Calculated properties

LaRhPdGe2 [P4/nmm] by DFT (r2SCAN) => shear modulus G 32.1 GPa, E-modulus 88.9 GPa, negative ratio of transverse to axial strain 0.38, mass density 8.58 g cm⁻³, bulk modulus 128 GPa, universal anisotropy 2.4
monoclinic Ca8Ir2Ag [Cm] by DFT (r2SCAN) => density of states at the Fermi energy 0.49 per eV per atom